Calculated properties

- cubic TiBaO3: DFT-PBEsol electron effective mass 0.57 m_e [expt.: TiBaO3 (phase not stated): electron mass = 10 m_e (smallest effective mass, slightly oxygen-deficient)]
- Pb2CdMgO4 in I4mm, +0.8% (001) biaxial strain: r2SCAN+rVV10 electron effective mass 0.38 m_e
- GaLaSrO4 in I4mm: vdW-DF-cx electron effective mass 0.74 m_e
- GaAlCu2O4 in P-3m1: DFT (LDA) electron effective mass 0.55 m_e
- spinel In2ZnO4: DFT-PBE electron effective mass 0.17 m_e
- GaInSc2Cd2O8 in C2/m, -3% biaxial strain parallel to (010), zero out-of-plane strain: rev-vdW-DF2 electron effective mass 0.26 m_e
- InLiPI in R3m, at 0.5 gigapascals: GLLB-SC electron effective mass 0.41 m_e
- thortveitite-type In2Ge2O7 in C2/m, at 6 gigapascals: revPBE electron effective mass 0.23 m_e